Calculated properties

compound; space group; theory; formation energy [eV per atom]
ThAu; Cmcm; MACE-MPA-0 (machine-learned potential); -0.61